Formula & System & Theory & Remark & Result \\
\hline
bare Co(0001) & surface Co atom (bonded to 9 Co, and to Ta of the adsorbate; 0.1 Å below the adsorbate-free surface's top heavy atom) beside intact adsorbed TaCl5, coverage 1.19 per nm² & RPBE ΔSCF on r²SCAN+rVV10 geometries & its lab check passed, but had no case like this; about the mean of a spin-split line & cobalt 2p3/2 core-electron binding energy shift (ΔCEBE) from the same level in the substrate 0.01 eV \\
Si-terminated bare CoSi2(111) surface (outermost trilayer Si-Co-Si) & surface Co atom (bonded to 7 Si, and to Cl and Mo of the adsorbate; 0.4 Å below the adsorbate-free surface's top heavy atom) beside reacted MoOCl4 (split into Cl2MoO (on Co and Si), Cl (on Si) and Cl (on Co and Si)), surface coverage 0.91 nm⁻² & r²SCAN ΔSCF on r²SCAN+rVV10 geometries & its lab check passed, but had no case like this; other products may be lower & cobalt 2p3/2 core-electron binding energy shift (ΔCEBE) from the same level in the substrate -0.09 eV; initial-state contribution to the substrate-referenced cobalt 2p3/2 binding-energy shift 0.17 eV; Co 2p3/2 core-level shift from the substrate line (final-state part only) -0.26 eV \\
bare Al(111) & Co atom (in C5H5Co; bonded to 5 C, and to 4 Al of the surface) of the adsorbed product of the step Co(C5H5)(CO)* → Co(C5H5)* + CO* (earlier: CoCp(CO)2 dissociates at its bond to CO), coverage 0.91 per nm² & r²SCAN ΔSCF on r²SCAN+rVV10 geometries & not checked against measurements; the product may have lower forms; less sure for a transition metal in a compound & core-level Co 2p3/2 binding-energy shift (relative to Co bonded to 7 C in gaseous CoCp(CO)2, after adding the adsorbate-free surface's work function) -3.89 eV; initial-state part of the Co 2p3/2 shift (relative to Co bonded to 7 C in gaseous CoCp(CO)2, after adding the adsorbate-free surface's work function) -0.70 eV; final-state (screening) part of the Co 2p3/2 shift (relative to Co bonded to 7 C in gaseous CoCp(CO)2, after adding the adsorbate-free surface's work function) -3.19 eV \\